Computed values

crystal; space group; system; method; remark; result
amorphous InGaZnO4 quenched at 270 K/ps; -; Ga atom (bonded to 4 O at 1.78 to 1.90 Å), undefected host, quenched structure no. 8; r²SCAN with semicore states; "such values missed their lab check; a learned potential made the glass"; quadrupole coupling C_Q of ⁷¹Ga 27.5 MHz
β-Si3N4; -; substitutional phosphorus impurity at the silicon site (P_Si), spin-polarized, total moment 1 μB at charge state -2 and 0 μB at charge state -3; HSE; "it has rearranged away from the named sites; one charge is never the lowest (negative U); such values missed their lab check"; "relaxation energy (charge -2, from the geometry of charge -3) 1.34 eV; Huang Rhys factor (charge -2, from the geometry of charge -3) 27; effective phonon energy (charge -2, along the -2/-3 configuration coordinate) 44 meV; relaxation energy (charge -3, from the geometry of charge -2) 1.30 eV; Huang Rhys factor (charge -3, from the geometry of charge -2) 23; effective phonon energy (charge -3, along the -2/-3 configuration coordinate) 52 meV"
amorphous mixed oxide of indium, gallium and zinc in the atomic proportions 4:2:3; -; "O atom (bonded to 2 In and 1 Ga; 2.52 Å from the defect) at interstitial H (charge -1; as H on metal; nearest metals In at 1.7 Å, In at 2.1 Å, Zn at 2.9 Å, Ga at 3.0 Å and In at 3.1 Å)"; r²SCAN; "not checked against measurements; a learned potential made the glass; usually not the lowest form at this charge; without the cell's charged background, about 0.2 eV higher per unit of positive charge; with the core hole its sign may differ"; "initial-state O 1s binding-energy shift (relative to its element's mean in the defect-free film) -0.71 eV; initial-state O 1s binding-energy shift (relative to the same atom without the defect) -0.09 eV"
gas-phase reaction SeCl(NHtBu) → SeCl + NHtBu; -; -; PBE0-D3(BJ); -; "Se-N distance to the leaving ligand in the reactant 1.769 Å; total Wiberg-Mayer bond order to the leaving ligand 1.12; relaxed force constant of the bond that breaks 377 N/m; Bader charge on the leaving ligand in the reactant -0.28 e; electronic dissociation energy to unrelaxed fragments 287 kJ/mol"
F solute at the Σ5 (210)[001] STGB in bcc Mo; -; Mo-site substitution, solute areal density 1.13 nm⁻²; r²SCAN + Landauer transport; "this method missed its lab check on pure metals' clean boundaries; may not be converged"; "specific resistance added to the clean boundary's -0.079 fΩ m²; specific resistance 0.867 fΩ m²; mean electron reflection probability 51.2 %; Landauer conductance per area 0.5911 ×10¹⁵ S/m²"
amorphous mixed oxide of indium, gallium and zinc in the atomic proportions 2:3:1; -; "O atom (bonded to 2 In and 1 Ga; 3.88 Å from the defect) at interstitial H (charge -1; as a hydroxyl; nearest metals Ga at 2.3 Å, Ga at 2.4 Å, Ga at 2.5 Å, In at 2.5 Å and In at 2.8 Å)"; LAK on r²SCAN geometries; "such values missed their lab check; a learned potential made the glass; it may ionize in a larger cell; metals trap two of the electrons, and in HSE06 such forms are almost never as stable as charge +1"; quadrupole coupling C_Q of ¹⁷O 4.52 MHz
amorphous SiO2 with one OH group to six Si (modelled as Si36O75H6); -; one Ne atom, at one cell's lowest site, centred 3.27 Å from the nearest atom of the undisturbed glass, closest contact Ne to O 3.27 Å; PBE0-D3(BJ) on r²SCAN+rVV10 geometries; "not checked against measurements; the glass is a bond-switching model"; solution energy (from the free gas, negative if bound) -0.11 eV
HfSiO4; I41/amd; vacancy of O, net spin 0 μB at charge 0 and 1 μB at charge -1; HSE; "one charge is never the lowest (negative U); the carrier changes its orbital on the way; from an extrapolated curve; such barriers missed their lab check, and real ones can be far lower"; classical capture barrier from the configuration-coordinate curves (electron capture at charge 0) 0.06 eV
AlMe2Cl adsorbed on InP(100)-(2×2), ending in P dimers with one H each; -; coverage 0.72 per nm², reacted: split into AlCH3Cl (on P) and CH3 (on P), 1 Al-C bond opened; RPBE-D3//r²SCAN+rVV10; "not checked against measurements; counts from the monomer, though the vapour can be largely dimers; other products may be lower"; reactive adsorption energy from the gas (negative if exothermic) -1.93 eV
gas-phase electron–COBr2 collision process yielding the CBr2⁺ fragment ion, a neutral O atom and 2 free electrons; -; -; ωB97M-V//ωB97X-D3(BJ); not checked against measurements; thermochemical threshold energy at 0 K 16.11 eV
amorphous phosphosilicate with a 1:8 phosphorus-to-silicon atom ratio (represented by Si32P4O74); -; one Ne atom, in the ring of 6 Si and 6 O forming one cell's limiting constriction, whose centre lies 2.25 Å from the nearest atom of the undistorted network, shortest contact 2.46 Å for Ne···O; r²SCAN+rVV10; "the glass is a bond-switching model; the top is approximate, as no saddle converged"; "length of the hop over the barrier 5.1 Å; largest net move of an atom of the glass in the hop over the barrier 1.1 Å; barrier of that single hop from its shallower side (at coarser settings) 0.34 eV; barrier of that single hop from its deeper side (at coarser settings) 0.49 eV"
PdBe12; I4/mmm; crystal structure from r2SCAN; r²SCAN + Boltzmann transport with a constant mean free path; "this method missed its lab check; a component's sign depends on the scattering that is assumed; the bands' parts of the mean Hall coefficient nearly cancel, so unequal scattering could change even its sign"; "ordinary weak-field Hall coefficient at 295 K (negative if electron-like) (field along a) 4.09 ×10⁻¹⁰ m³/C; ordinary weak-field Hall coefficient at 295 K (negative if electron-like) (field along c) -0.179 ×10⁻¹⁰ m³/C; ordinary weak-field Hall coefficient at 295 K (negative if electron-like) (averaged over directions) 2.67 ×10⁻¹⁰ m³/C"